DFT results

We ran r2SCAN+D3(BJ) on triclinic C9H11NS3 (space group P1, triclinic) and found that its formation energy is -0.08 eV per atom.
We ran MACE-MPA-0 (machine-learned potential) on tetragonal Cu4Se3 (space group I41/amd, tetragonal) and found that its formation energy is 0.01 eV per atom.